Calculated properties

Calculations on YNiSi2 [Cmcm, orthorhombic] with r2SCAN yield an E_form of -0.87 eV/atom. Calculations on Rb2Ni3Te4 [Fmmm] with PBE yield a net magnetization of 0.00 μ_B/atom.